* zincblende Si<sub>0.5</sub>Ge<sub>0.5</sub>, Cr<sub>i</sub> diffusion, an ordered alloy, path: the lowest for long-range travel, charge +1: r2SCAN meta-GGA (remark: a rival form or path lies close; not checked against measurements) migration energy E<sub>m</sub> at ΔV/V<sub>0</sub> = -1.5% (hydrostatic) 0.660 eV, migration energy E<sub>m</sub> at ΔV/V<sub>0</sub> = +1.5% (hydrostatic) 0.572 eV, E<sub>m</sub> at -2% biaxial (001) in-plane strain, most favourable orientation 0.693 eV, E<sub>m</sub> at +2% biaxial (001) in-plane strain, most favourable orientation 0.543 eV, minimum hopping barrier among orientations at ε = -1% under uniaxial stress σ ∥ [110] 0.620 eV, minimum hopping barrier among orientations at ε = +1% under uniaxial stress σ ∥ [110] 0.586 eV
* polar orthorhombic hafnium(IV) oxide (Pca2<sub>1</sub>), B<sub>i</sub> diffusion, path: the lowest for long-range travel along one line, charge +3: r2SCAN meta-GGA (remark: a rival form or path lies close; not checked against measurements) migration energy E<sub>m</sub> at ΔV/V<sub>0</sub> = -1.5% (hydrostatic) 0.725 eV, migration energy E<sub>m</sub> at ΔV/V<sub>0</sub> = +1.5% (hydrostatic) 0.767 eV, activation energy for migration under -2% biaxial strain in the (001) plane 0.745 eV, activation energy for migration under +2% biaxial strain in the (001) plane 0.737 eV, migration energy at -1% strain under uniaxial stress along [100] 0.745 eV, migration energy at +1% strain under uniaxial stress along [100] 0.744 eV
* 4H-SiC (P63mc), Sb migration by the vacancy mechanism, path: the lowest for long-range travel, on Si's site, paired with a vacancy of Si, charge -2: r2SCAN meta-GGA (remark: a rival form or path lies close; the supercell may bias an open shell's anisotropy; not checked against measurements) migration energy E<sub>m</sub> at ΔV/V<sub>0</sub> = -1.5% (hydrostatic) 2.696 eV, migration energy E<sub>m</sub> at ΔV/V<sub>0</sub> = +1.5% (hydrostatic) 2.785 eV, activation energy for migration under -2% biaxial strain in the (001) plane 2.604 eV, activation energy for migration under +2% biaxial strain in the (001) plane 2.870 eV, minimum hopping barrier among orientations at ε = -1% under uniaxial stress σ ∥ [100] 2.621 eV, minimum hopping barrier among orientations at ε = +1% under uniaxial stress σ ∥ [100] 2.726 eV
* wurtzite GaN (P63mc), S migration by the interstitial mechanism, path: the lowest for long-range travel within one plane, charge 0: r2SCAN meta-GGA (remark: a rival form or path lies close; not checked against measurements) migration energy E<sub>m</sub> at ΔV/V<sub>0</sub> = -1.5% (hydrostatic) 1.197 eV, migration energy E<sub>m</sub> at ΔV/V<sub>0</sub> = +1.5% (hydrostatic) 1.217 eV, activation energy for migration under -2% biaxial strain in the (001) plane 1.280 eV, activation energy for migration under +2% biaxial strain in the (001) plane 1.178 eV, minimum hopping barrier among orientations at ε = -1% under uniaxial stress σ ∥ [100] 1.233 eV, minimum hopping barrier among orientations at ε = +1% under uniaxial stress σ ∥ [100] 1.211 eV
* molybdenum, He<sub>i</sub> diffusion, path: the lowest for long-range travel: DFT (PBEsol) (remark: this method missed its lab check) migration energy E<sub>m</sub> at ΔV/V<sub>0</sub> = -1.5% (hydrostatic) 0.073 eV, migration energy E<sub>m</sub> at ΔV/V<sub>0</sub> = +1.5% (hydrostatic) 0.061 eV, E<sub>m</sub> at -2% biaxial (110) in-plane strain, most favourable orientation 0.057 eV, E<sub>m</sub> at +2% biaxial (110) in-plane strain, most favourable orientation 0.023 eV, minimum hopping barrier among orientations at ε = -1% under uniaxial stress σ ∥ [100] 0.065 eV, minimum hopping barrier among orientations at ε = +1% under uniaxial stress σ ∥ [100] 0.055 eV
* aluminium, He<sub>i</sub> diffusion, path: the lowest for long-range travel: DFT (PBEsol) (remark: a rival form or path lies close; this method missed its lab check) migration energy E<sub>m</sub> at ΔV/V<sub>0</sub> = -1.5% (hydrostatic) 0.176 eV, migration energy E<sub>m</sub> at ΔV/V<sub>0</sub> = +1.5% (hydrostatic) 0.138 eV, minimum hopping barrier among orientations at ε = -1% under uniaxial stress σ ∥ [100] 0.159 eV, minimum hopping barrier among orientations at ε = +1% under uniaxial stress σ ∥ [100] 0.151 eV
* cubic diindium trioxide, Fe<sub>i</sub> diffusion, path: the lowest for long-range travel, charge +2: r2SCAN meta-GGA (remark: a rival form or path lies close; the supercell may bias an open shell's anisotropy; not checked against measurements) migration energy E<sub>m</sub> at ΔV/V<sub>0</sub> = -1.5% (hydrostatic) 0.720 eV, migration energy E<sub>m</sub> at ΔV/V<sub>0</sub> = +1.5% (hydrostatic) 0.596 eV, E<sub>m</sub> at -2% biaxial (001) in-plane strain, most favourable orientation 0.773 eV, minimum hopping barrier among orientations at ε = -1% under uniaxial stress σ ∥ [110] 0.680 eV, minimum hopping barrier among orientations at ε = +1% under uniaxial stress σ ∥ [110] 0.634 eV
* metallic silver, H<sub>i</sub> diffusion, path: the lowest for long-range travel: DFT (PBEsol) (remark: a rival form or path lies close; this method missed its lab check) migration energy E<sub>m</sub> at ΔV/V<sub>0</sub> = -1.5% (hydrostatic) 0.257 eV, migration energy E<sub>m</sub> at ΔV/V<sub>0</sub> = +1.5% (hydrostatic) 0.216 eV, E<sub>m</sub> at -2% biaxial (111) in-plane strain, most favourable orientation 0.249 eV, E<sub>m</sub> at +2% biaxial (111) in-plane strain, most favourable orientation 0.175 eV, minimum hopping barrier among orientations at ε = -1% under uniaxial stress σ ∥ [100] 0.239 eV, minimum hopping barrier among orientations at ε = +1% under uniaxial stress σ ∥ [100] 0.234 eV
* indium gallium zinc oxide (P2/m), Li<sub>i</sub> diffusion, with its cations ordered, path: the lowest for long-range travel along one line, charge +1: r2SCAN meta-GGA (remark: a rival form or path lies close; not checked against measurements) migration energy E<sub>m</sub> at ΔV/V<sub>0</sub> = -1.5% (hydrostatic) 0.372 eV, migration energy E<sub>m</sub> at ΔV/V<sub>0</sub> = +1.5% (hydrostatic) 0.287 eV, activation energy for migration under -2% biaxial strain in the (001) plane 0.331 eV, activation energy for migration under +2% biaxial strain in the (001) plane 0.342 eV, migration energy at -1% strain under uniaxial stress along [100] 0.368 eV, migration energy at +1% strain under uniaxial stress along [100] 0.288 eV
* alpha-aluminum(III) oxide (R-3c), Zr<sub>i</sub> diffusion, path: the lowest for long-range travel along one line, charge +2: r2SCAN meta-GGA (remark: a rival form or path lies close; not checked against measurements) migration energy E<sub>m</sub> at ΔV/V<sub>0</sub> = -1.5% (hydrostatic) 2.892 eV, migration energy E<sub>m</sub> at ΔV/V<sub>0</sub> = +1.5% (hydrostatic) 2.804 eV, activation energy for migration under -2% biaxial strain in the (001) plane 2.911 eV, activation energy for migration under +2% biaxial strain in the (001) plane 2.656 eV, minimum hopping barrier among orientations at ε = -1% under uniaxial stress σ ∥ [100] 2.839 eV, minimum hopping barrier among orientations at ε = +1% under uniaxial stress σ ∥ [100] 2.776 eV
* aluminium nitride, Y–vacancy pair moving on the Al sublattice, path: the lowest for long-range travel within one plane, charge -3: r2SCAN meta-GGA (remark: a rival form or path lies close; not checked against measurements) migration energy E<sub>m</sub> at ΔV/V<sub>0</sub> = -1.5% (hydrostatic) 2.852 eV, migration energy E<sub>m</sub> at ΔV/V<sub>0</sub> = +1.5% (hydrostatic) 2.859 eV, activation energy for migration under -2% biaxial strain in the (001) plane 2.391 eV, activation energy for migration under +2% biaxial strain in the (001) plane 3.211 eV, minimum hopping barrier among orientations at ε = -1% under uniaxial stress σ ∥ [100] 2.681 eV, minimum hopping barrier among orientations at ε = +1% under uniaxial stress σ ∥ [100] 2.872 eV
* C (Fd-3m), N migration by the interstitial mechanism, path: the lowest for long-range travel, charge 0: r2SCAN meta-GGA (remark: this method missed its lab check) migration energy E<sub>m</sub> at ΔV/V<sub>0</sub> = -1.5% (hydrostatic) 1.925 eV, migration energy E<sub>m</sub> at ΔV/V<sub>0</sub> = +1.5% (hydrostatic) 1.918 eV, E<sub>m</sub> at -2% biaxial (001) in-plane strain, most favourable orientation 2.409 eV, E<sub>m</sub> at +2% biaxial (001) in-plane strain, most favourable orientation 2.102 eV, minimum hopping barrier among orientations at ε = -1% under uniaxial stress σ ∥ [110] 1.935 eV, minimum hopping barrier among orientations at ε = +1% under uniaxial stress σ ∥ [110] 1.833 eV
* zinc monoxide, Al–vacancy pair moving on the Zn sublattice, path: the lowest for long-range travel within one plane, charge -1: r2SCAN meta-GGA (remark: a rival form or path lies close; not checked against measurements) migration energy E<sub>m</sub> at ΔV/V<sub>0</sub> = -1.5% (hydrostatic) 1.800 eV, migration energy E<sub>m</sub> at ΔV/V<sub>0</sub> = +1.5% (hydrostatic) 1.939 eV, activation energy for migration under -2% biaxial strain in the (001) plane 1.689 eV, activation energy for migration under +2% biaxial strain in the (001) plane 2.041 eV, minimum hopping barrier among orientations at ε = -1% under uniaxial stress σ ∥ [100] 1.797 eV, minimum hopping barrier among orientations at ε = +1% under uniaxial stress σ ∥ [100] 1.849 eV
* monoclinic zirconium(IV) oxide (P2<sub>1</sub>/c), W<sub>i</sub> diffusion, path: the lowest for long-range travel along one line, charge +2: r2SCAN meta-GGA (remark: a rival form or path lies close; a doubtful electronic state; not checked against measurements) migration energy E<sub>m</sub> at ΔV/V<sub>0</sub> = -1.5% (hydrostatic) 2.952 eV, migration energy E<sub>m</sub> at ΔV/V<sub>0</sub> = +1.5% (hydrostatic) 2.855 eV, activation energy for migration under -2% biaxial strain in the (001) plane 3.338 eV, activation energy for migration under +2% biaxial strain in the (001) plane 2.527 eV, migration energy at -1% strain under uniaxial stress along [100] 2.900 eV, migration energy at +1% strain under uniaxial stress along [100] 2.915 eV
* hexagonal lanthanum sesquioxide (P-3m1), In–vacancy pair moving on the La sublattice, path: the lowest for long-range travel within one plane, charge -3: r2SCAN meta-GGA (remark: a rival form or path lies close; not checked against measurements) migration energy E<sub>m</sub> at ΔV/V<sub>0</sub> = -1.5% (hydrostatic) 1.491 eV, migration energy E<sub>m</sub> at ΔV/V<sub>0</sub> = +1.5% (hydrostatic) 1.458 eV, activation energy for migration under -2% biaxial strain in the (001) plane 1.173 eV, activation energy for migration under +2% biaxial strain in the (001) plane 1.605 eV, minimum hopping barrier among orientations at ε = -1% under uniaxial stress σ ∥ [100] 1.385 eV, minimum hopping barrier among orientations at ε = +1% under uniaxial stress σ ∥ [100] 1.454 eV
* C54 titanium disilicide (Fddd), O<sub>i</sub> diffusion, path: the lowest for long-range travel along one line: DFT (PBEsol) (remark: a rival form or path lies close; not checked against measurements) migration energy E<sub>m</sub> at ΔV/V<sub>0</sub> = -1.5% (hydrostatic) 0.435 eV, migration energy E<sub>m</sub> at ΔV/V<sub>0</sub> = +1.5% (hydrostatic) 0.377 eV, activation energy for migration under -2% biaxial strain in the (001) plane 0.686 eV, activation energy for migration under +2% biaxial strain in the (001) plane 0.172 eV, migration energy at -1% strain under uniaxial stress along [100] 0.414 eV, migration energy at +1% strain under uniaxial stress along [100] 0.396 eV